First-principles data

HISS predicts that Fe6PtPdNi2 (space group P4mm) (remark: doubtful: the run may have ended in a false, metastable or unconverged electronic or spin state) has a DOS within ~0.2 eV of E$_F$ of 0.259 states/eV per atom and a degree of spin polarisation around E$_F$ of -22.03 %.
r2SCAN+SOC gives NbWMoSe$_6$ (space group #8) a DOS within ~0.2 eV of E$_F$ of 0.371 states/eV per atom.
v2-sregTM gives Hf2CAs (space group P63/mmc) (+2% biaxial strain in the (0001) plane) a DOS within ~0.2 eV of E$_F$ of 0.427 states/eV per atom.
HSE06 gives Sc$_4$Ag$_2$HgAl (space group #166) (at the lattice parameters of Sc$_4$Ag$_2$ZnAl) a DOS within ~0.2 eV of E$_F$ of 0.485 states/eV per atom, a Poisson's ratio ν$_H$ in the Hill approximation of 0.324, an isotropic aggregate V$_P$ of 4.759 km/s, a shear sound speed (polycrystalline) of 2.427 km/s and a θ$_D$ from elastic constants of 299.0 K.
optB88-vdW gives Sc$_2$CuO$_4$ (space group #139) a DOS within ~0.2 eV of E$_F$ of 0.089 states/eV per atom.
MN12-SX predicts that HfNbS$_4$ (space group #10) has a DOS within ~0.2 eV of E$_F$ of 0.281 states/eV per atom.
PBEsol gives AuCd-type NbPt (applied [001]–[100] shear of +1.5%) a DOS within ~0.2 eV of E$_F$ of 0.835 states/eV per atom, an average electron speed at the Fermi level of 4.105 10⁵ m/s, an energy relative to the unstrained structure of 1.328 meV per atom and a shear stress of 1.773 GPa.
revTPSS predicts that MnFeCo$_2$Ni$_4$ (space group #25) (-4.5% equibiaxial strain in (001)) has a DOS within ~0.2 eV of E$_F$ of 0.835 states/eV per atom, a degree of spin polarisation around E$_F$ of -41.74 % and a maximum site-projected spin moment of 3.168 Bohr magnetons.
MS1 gives ScSiGe (space group Cmcm) (remark: doubtful) a DOS within ~0.2 eV of E$_F$ of 0.349 states/eV per atom.
vdW-DF2 gives Ti2PBi (space group P63/mmc) a DOS within ~0.2 eV of E$_F$ of 0.532 states/eV per atom, a Voigt–Reuss–Hill shear modulus of 49.49 GPa, an E$_{Hill}$ of 124.2 GPa, a second-order elastic constant C$_{11}$ of 137.7 GPa, a second-order elastic constant C$_{12}$ of 58.80 GPa and a second-order elastic constant C$_{13}$ of 57.78 GPa.
r²SCAN predicts that BaAg$_2$Si (space group #160) has a DOS within ~0.2 eV of E$_F$ of 0.551 states/eV per atom and an average electron speed at the Fermi level of 4.231 10⁵ m/s.
r²SCAN predicts that RbIrPO$_6$ (space group #149) has a DOS within ~0.2 eV of E$_F$ of 0.288 states/eV per atom, a degree of spin polarisation around E$_F$ of 58.18 % and a maximum site-projected spin moment of 1.351 Bohr magnetons.
HSEsol predicts that Sn$_6$PdSe$_2$ (space group #189) has a DOS within ~0.2 eV of E$_F$ of 0.350 states/eV per atom.
PBEsol gives Mn$_3$Ir$_4$Ga (space group #47) (remark: doubtful) a DOS within ~0.2 eV of E$_F$ of 0.592 states/eV per atom, a degree of spin polarisation around E$_F$ of 0.32 %, a Voigt–Reuss–Hill shear modulus of 135.3 GPa, an E$_{Hill}$ of 345.1 GPa, a maximum site-projected spin moment of 2.885 Bohr magnetons and a Poisson's ratio ν$_H$ in the Hill approximation of 0.275.
r2SCAN+D3(BJ) predicts that HfCuGa2 (space group Cmcm) (at 4 GPa) has a DOS within ~0.2 eV of E$_F$ of 0.415 states/eV per atom.
PBEsol predicts that WRh$_2$Al$_3$ (space group #123) has a DOS within ~0.2 eV of E$_F$ of 0.643 states/eV per atom.
PBEsol gives TiNi$_4$ (space group #166) a DOS within ~0.2 eV of E$_F$ of 1.463 states/eV per atom, a degree of spin polarisation around E$_F$ of -51.57 %, a Voigt–Reuss–Hill shear modulus of 67.90 GPa, an E$_{Hill}$ of 182.3 GPa, a second-order elastic constant C$_{11}$ of 297.5 GPa and a second-order elastic constant C$_{12}$ of 129.4 GPa.
rSCAN predicts that CaYB$_2$S$_6$ (space group #148) (remark: doubtful: the average over energy may be far from the value at the Fermi level itself, and can even change the other way) has a DOS within ~0.2 eV of E$_F$ of 0.703 states/eV per atom.
vdW-DF predicts that LaIrPd (space group #74) has a DOS within ~0.2 eV of E$_F$ of 0.625 states/eV per atom.
HSE06 predicts that Zn4NiMnGa2 (space group P4/mmm) (remark: not the ground state) has a DOS within ~0.2 eV of E$_F$ of 0.286 states/eV per atom, a degree of spin polarisation around E$_F$ of -26.66 % and a maximum site-projected spin moment of 4.295 Bohr magnetons.
mBEEF gives Cd$_8$Al (space group #139) a DOS within ~0.2 eV of E$_F$ of 0.314 states/eV per atom.
r2SCAN+rVV10 predicts that Pd$_2$Te$_3$ (space group #166) has a DOS within ~0.2 eV of E$_F$ of 0.494 states/eV per atom, a Voigt–Reuss–Hill shear modulus of 26.64 GPa, an E$_{Hill}$ of 71.82 GPa, a second-order elastic constant C$_{11}$ of 118.0 GPa, a second-order elastic constant C$_{12}$ of 62.36 GPa and a second-order elastic constant C$_{13}$ of 65.87 GPa.
r2SCAN-L predicts that Sc$_4$AuNi$_2$Zn (space group #166) has a DOS within ~0.2 eV of E$_F$ of 0.758 states/eV per atom.
LAK gives HfWS4 (space group C2/m) (on the lattice of HfTiS4) a DOS within ~0.2 eV of E$_F$ of 0.597 states/eV per atom.